DFT results

transition-state theory on rev-vdW-DF2//r2SCAN+rVV10 gives tricarbonyl(cycloheptatriene)molybdenum adsorbed on a full inhibitor layer of butanal (bound by butanal → C4H7O* + ½ H2; 5.9 per nm²), less one molecule per cell, on bare molybdenum(110) (1.54 nm² supercell, gas pressure 10 Pa) (remark: not checked against measurements; with estimated vibrations) a log10 of the equilibrium fractional coverage by the intact molecule, ignoring reactions (250 °C) of -9.7.